Computed values

Task: estimate the r²SCAN+U result for SrMnF6 (P-31c).
Answer: m*_DOS (electrons) 25 m_e, conduction band effective density of states Nc at room temperature 3.2e+21 cm^-3, energy separation to the next conduction band of the same spin 0.00 eV, effective hole mass 14 m_e, DOS effective mass m*_DOS (holes) 19 m_e and Nv at room temperature 2e+21 cm^-3